DFT results

AgCaSeCl (R-3m, rhombohedral) was studied in PET-OMat-S+D3(BJ) (machine-learned potential), where its formation energy from the elements equals -1.5 eV/atom.
Within PET-OMAD-S (machine-learned potential), ordered Mg0.4Zn0.6Se (I-4m2, tetragonal) is found to have a formation energy from the elements of -0.9 eV/atom.